Computed values

- HfTaNb₂S₈, selenium incorporated on the sulfur sublattice (next to 2 Nb and 1 Ta) in a sheet, 1 in 24: SevenNet-l3i5 (machine-learned potential) substitution energy 0.3 eV